Calculated properties

formula & system & method & directionally averaged hole effective mass (harmonic mean) [m₀] & energy relative to the unstrained structure [meV atom⁻¹] & average in-plane normal stress (+ tensile, − compressive) [GPa] & experiment \\
\hline
Ga1 P1 & biaxially strained by -1.2% in the (001) plane & SCAN & 0.221 & 2.606 & -1.843 & unstrained Ga1 P1 (F-43m): hole mass = 0.67 m_e (300 K) \\